crystal; space group; system; method; softest optical mode frequency at q = 0 (negative if unstable) [cm^-1]
Ce2TiO6; P-3m1, No. 164; -; BLYP+U; -205.6
ThTiB4; Cmmm, No. 65; -; GGA-PBEsol; 128.6
ScNbAs2; P-6m2, No. 187; -; GGA-PBEsol; 103.6
NaMoSO; R3m, No. 160; -; GGA-PBEsol; 154.8
LuScZr2O7; Imma, No. 74; -; GGA-PBEsol; -166.5
Cd3Zn3TeS2Se3; P31m; -; GGA-PBE; 42.95
zinc germanium dinitride (ZnGeN2); R3m, No. 160; at the lattice parameters of ZnSiN2; PET-OMat-S+D3(BJ) (machine-learned potential); 86.71
HfNbTi2O8; P-4m2, No. 115; -; SevenNet-l3i5 (machine-learned potential); -104.5
wurtzite indium monoantimonide; P6_3mc, No. 186; uniaxially strained by +2.4% along [1-100]; GGA-PBE; 30.95
CsZn2Al2; I4/mmm, No. 139; -; PET-OMat-S (machine-learned potential); 35.32
rocksalt titanium(IV) carbide; Fm-3m, No. 225; +3% biaxial strain parallel to (111), zero out-of-plane strain; GGA-PBE; 432.9
lead(II) zirconate (PbZrO3); P4mm, No. 99; at the lattice parameters of PbTiO3; WC; 70.09
carbon (C); Fmmm, No. 69; -; GFN1-xTB (tight binding); 763.9
Sr2LaNbO6; Amm2; -; MACE-MPA-0 (machine-learned potential); -86.36
In2GaAlP4; Cm, No. 8; -3% equibiaxial strain in (001); GGA-PBEsol; 48.18
InAlPSb; P-4m2, No. 115; uniaxially strained by -3% along [100]; WC; 41.94